At the rev-vdW-DF2//r2SCAN+rVV10 level, the reaction HfCl4 → HfCl3* + Cl* at a full inhibitor layer of aniline (bound by aniline + OH* → C6H6N* + H2O; 3.6 per nm²) on (0001) surface of wurtzite CoO bearing 5.7 bridging OH groups per square nanometre, representing cobalt native oxide (simulation cell cross-section 1.40 nm²) (remark: not checked against measurements; from a constrained structure, not a true saddle; its electronic state is in doubt; the constraint may raise the top; this method nearly closes the oxide's gap) shows an ETS relative to the separated reactants of -1.81 eV, an activation energy Ea referenced to the adsorbed state of 0.50 eV and a shift of the transition-state energy by the inhibitor, inhibited less uninhibited surface, each at its best site of 0.53 eV.
At the rev-vdW-DF2//r2SCAN+rVV10 level, the reaction [C5H7O2]* + Ti(NMe2)4 → NMe2* + [C5H7O2]Ti(NMe2)3 (Ti(NMe2)4 = tetrakis(dimethylamido)titanium) at a full inhibitor layer of acetylacetone (enol) (bound by Hacac + NH2* → C5H7O2* + NH3; 3.4 per nm²), less one molecule per cell, on amorphous Si3N4 with 4.3 NH2 and 4.3 NH per nm² (1.16 nm² cell) (remark: not checked against measurements; from a constrained structure, not a true saddle; its edge-sharing tetrahedra may be unusually reactive; one patch of a glass that a learned potential made; the slab has a lower form) shows an ETS relative to the separated reactants of 3.41 eV and an activation energy Ea referenced to the adsorbed state of 3.90 eV.
According to optB88-vdW//r2SCAN+rVV10, the reaction [S]* + MoCl5 → Cl* + [S]MoCl4* at a full inhibitor layer of benzenethiol (bound by PhSH → C6H5* + S* + ½ H2; 2.0 per nm²) on bare (110) face of tungsten (simulation cell cross-section 1.48 nm²) (remark: not checked against measurements; from a constrained structure, not a true saddle) has an ETS relative to the separated reactants of -1.23 eV and an activation energy Ea referenced to the adsorbed state of 0.57 eV.
According to r2SCAN+rVV10, the reaction Ru(EtCp)(dmpd) → Ru(dmpd)* + EtCp* (Ru(EtCp)(dmpd) = (2,4-dimethylpentadienyl)(ethylcyclopentadienyl)ruthenium) on bare (110) face of molybdenum (simulation cell cross-section 1.12 nm²) (remark: this method missed its lab check on barriers; a higher saddle may lie on the way) has an ETS relative to the separated reactants of -1.96 eV and a largest on-path barrier, referenced to a local minimum along the path of 2.68 eV.
According to HSE06-D3(BJ)//r2SCAN+rVV10, the reaction O-H* + ZnEt2 → O-ZnEt* + C2H6 (ZnEt2 = diethylzinc) at a full inhibitor layer of (dimethylamino)trimethylsilane (bound by SiMe3(NMe2) + H* → SiC3H9* + C2H7N; 2.8 per nm²), less one molecule per cell, on amorphous SiO₂ with 4.1 OH/nm² (simulation cell cross-section 1.45 nm²) (remark: not checked against measurements; one patch of a glass that a learned potential made; the slab has a lower form) has an ETS relative to the separated reactants of 0.20 eV, an activation energy Ea referenced to the adsorbed state of 0.98 eV, an adsorbed-product state energy with respect to the isolated reactants of -1.64 eV and a ΔEr for non-interacting reactants going to non-interacting products of -1.31 eV.
At the rev-vdW-DF2 on r2SCAN+rVV10 geometries level, the reaction Si-CH3 + H2S → Si-SH + CH4 of one molecule with one Si-CH3 bond in hydrogenated amorphous silicon carbonitride (SiCN:H) with 39% H (modelled as Si36N22C28H54) (at one 1.87 Å bond picked for a low transition state, with the attacked Si bonded to 1 N and 3 C, and the leaving C to 3 H and 1 Si at angles of 111°, 111° and 112° to the bond) (remark: barely checked against measurements; the glass is a bond-switching model; probably about 0.2 eV too low, to judge by coupled cluster on molecules; the highest of 2 saddles; a higher saddle may lie on the way) shows a relative TS energy ΔETS (w.r.t. the gas-phase reactant and guest-free glass) of 1.25 eV and an Ea (from the molecule's lowest state next to the bond) of 1.54 eV.
At the optB88-vdW//r2SCAN+rVV10 level, the reaction O-H* + HfCl4 → O-HfCl3* + HCl at a full inhibitor layer of bis(dimethylamino)dimethylsilane (bound by SiMe2(NMe2)2 + H* → SiC4H12N* + C2H7N; 1.8 per nm²), less one molecule per cell, on amorphous Al₂O₃ with 7.2 OH/nm² (simulation cell cross-section 1.11 nm²) (remark: not checked against measurements; one patch of a glass that a learned potential made; the slab has a lower form) shows an ETS relative to the separated reactants of -1.56 eV, an activation energy Ea referenced to the adsorbed state of 0.95 eV, a shift of the transition-state energy by the inhibitor, inhibited less uninhibited surface, each at its best site of -0.04 eV, an adsorbed-product state energy with respect to the isolated reactants of -1.65 eV and a ΔEr for non-interacting reactants going to non-interacting products of -1.38 eV.
According to PBE0-D3(BJ) on r2SCAN+rVV10 geometries, the reaction Si-Si + H2O → Si-OH + H-Si of one molecule with one Si-Si bond in amorphous SiOₓ with x = 1.5 (modelled as Si44O66) (mean over 2 typical bonds) (remark: barely checked against measurements; the glass is a bond-switching model; probably about 0.2 eV too low, to judge by coupled cluster on molecules; many such bonds gave no path) has a relative TS energy ΔETS (w.r.t. the gas-phase reactant and guest-free glass) of 2.13 eV and an Ea (from the molecule's lowest state next to the bond) of 2.58 eV.
According to r2SCAN on r2SCAN+rVV10 geometries, the reaction Si-O + NH3 → Si-NH2 + H-O of one molecule with one Si-O bond in MgSiO₃ (amorphous) (at one 1.65 Å bond of the attacked SiO4 unit, selected for low transition-state energy, the leaving O bound to 1 Si and 2 Mg at 93° and 113° from the bond) (remark: barely checked against measurements; a learned potential made the glass; other bonds change too; probably about 0.2 eV too low, to judge by coupled cluster on molecules; the search is unsure in glasses with a metal; the highest of 2 saddles) has a relative TS energy ΔETS (w.r.t. the gas-phase reactant and guest-free glass) of 1.23 eV.
At the r2SCAN+rVV10 level, the reaction [C4H9S]* + Hf(NO3)4 → NO3* + [C4H9S]Hf(NO3)3 at a full inhibitor layer of butanethiol (bound by BuSH → C4H9S* + ½ H2; 5.7 per nm²), less one molecule per cell, on bare Ru(0001) (1.57 nm² cell) (remark: not checked against measurements; from a constrained structure, not a true saddle; the top may be a constrained point on the way into the layer) shows an ETS relative to the separated reactants of -0.12 eV.
According to rev-vdW-DF2//r2SCAN+rVV10, the reaction C4H9S* + H2 → BuSH + H* at a full inhibitor layer of butanethiol (bound by BuSH → C4H9S* + ½ H2; 6.1 per nm²) on bare (111) face of copper (simulation cell cross-section 1.48 nm²) (remark: r2SCAN+rVV10 missed its lab check on layers' densities and losses; a higher saddle may lie on the way) has an ETS relative to the separated reactants of 1.17 eV and a largest on-path barrier, referenced to a local minimum along the path of 0.80 eV.
According to optB88-vdW//r2SCAN+rVV10, the reaction Mo(NtBu)2(NMe2)2 → Mo(NtBu)2(NMe2)* + NMe2* (Mo(NtBu)2(NMe2)2 = bis(tert-butylimido)bis(dimethylamido)molybdenum) at a full inhibitor layer of acetic acid (bound by AcOH → C2H3O2* + ½ H2; 5.6 per nm²) on TiN (100), bare (simulation cell cross-section 1.78 nm²) (remark: not checked against measurements; a higher saddle may lie on the way; a surface atom is drawn up, over an unknown barrier; from a constrained structure, not a true saddle; the inhibitors move aside, over an unknown barrier) has an ETS relative to the separated reactants of 2.70 eV and a shift of the transition-state energy by the inhibitor, inhibited less uninhibited surface, each at its best site of 5.32 eV.
At the HSE06-D3(BJ)//r2SCAN+rVV10 level, the reaction [C6H6N]* + MoCl5 → Cl* + [C6H6N]MoCl4 at a full inhibitor layer of aniline (bound by aniline + OH* → C6H6N* + H2O; 4.2 per nm²), less one molecule per cell, on Cu₂O(100) with a bridging OH density of 5.6 nm⁻², as a model of the native oxide on Cu (simulation cell cross-section 1.43 nm²) (remark: not checked against measurements; a structure isn't fully relaxed; from a constrained structure, not a true saddle; its electronic state is in doubt) shows an ETS relative to the separated reactants of -0.05 eV.
According to HSE06-D3(BJ)//r2SCAN+rVV10, the reaction O-H* + Ru(tmm)(CO)3 → O-Ru(CO)3(tmm·H)* (Ru(tmm)(CO)3 = tricarbonyl(trimethylenemethane)ruthenium) at a full inhibitor layer of (dimethylamino)trimethylsilane (bound by SiMe3(NMe2) + H* → SiC3H9* + C2H7N; 2.5 per nm²), less one molecule per cell, on amorphous HfO2 with 6.7 OH per nm² (1.19 nm² cell) (remark: not checked against measurements; one patch of a glass that a learned potential made) has an ETS relative to the separated reactants of 1.17 eV, an activation energy Ea referenced to the adsorbed state of 2.08 eV, a shift of the transition-state energy by the inhibitor, inhibited less uninhibited surface, each at its best site of 0.78 eV and an adsorbed-product state energy with respect to the isolated reactants of -0.10 eV.
At the optB88-vdW//r2SCAN+rVV10 level, the reaction Mo(PhEt)2 → Mo(PhEt)* + PhEt (Mo(PhEt)2 = bis(ethylbenzene)molybdenum) on AlN(0001) with every outermost Al atom capped, 75% by NH₂ and 25% by NH₃ (simulation cell cross-section 1.00 nm²) (remark: r2SCAN+rVV10 missed its lab check on barriers; a lower path may exist; a structure isn't fully relaxed; from a constrained structure, not a true saddle; the polar slab has an unscreened field) shows an ETS relative to the separated reactants of 0.30 eV.
According to rev-vdW-DF2 on r2SCAN+rVV10 geometries, the reaction Si-O + H2O → Si-OH + H-O of one molecule with one Si-O bond in methyl-terminated OSG (SiCOH) with Me/Si = 1.0 (Si₂₂C₂₂O₃₃H₆₆ cell) (a single typical 1.63 Å bond between the attacked Si (bound to 3 O, 1 C) and the leaving O (bound to 2 Si, bond angle 130°)) (remark: barely checked against measurements; the glass is a bond-switching model; probably about 0.2 eV too low, to judge by coupled cluster on molecules) has a relative TS energy ΔETS (w.r.t. the gas-phase reactant and guest-free glass) of 1.19 eV and an Ea (from the molecule's lowest state next to the bond) of 1.57 eV.